DFT results

V_O + 2 H near the m-HfO2(001)/a-SiO2 interface, defect depth 0.2 Å from interface 1, host m-HfO2 | hybrid DFT (HSE06) (remark: one site in one model; this method missed its lab check) | A_iso(177Hf) of the atom with the highest spin population, q = +1 144.3 MHz